At the r²SCAN+rVV10 level, La4Ni3O8 in I4/mmm (remark: the magnetic order is undecided) shows a magnetic moment per atom of 0.0 μB/atom.

At the r²SCAN+rVV10 level, RbReNCl₅ in P1̄, #2 shows a magnetic moment per atom of 0.0 μB/atom.

At the r2SCAN meta-GGA level, two-layer pseudowollastonite (CaSiO3) in C2/c shows a magnetic moment per atom of 0.0 μB/atom.

According to r²SCAN+U+rVV10, CuVBr₄ in Cmcm, #63 (remark: the magnetic order is undecided) has a magnetic moment per atom of 0.3 μB/atom.

According to r2SCAN meta-GGA, ScHfC₂ in P4/nmm, #129 has a magnetic moment per atom of 0.0 μB/atom.

At the r2SCAN meta-GGA level, Cs2AgAlC6 in Amm2 shows a magnetic moment per atom of 0.0 μB/atom.

According to optB86b-vdW, BiI3-type erbium(III) iodide (remark: 4f moments left out) has a magnetic moment per atom of 0.0 μB/atom.

At the r2SCAN meta-GGA level, KNaZnO₂ in C2/c, #15 shows a magnetic moment per atom of 0.0 μB/atom.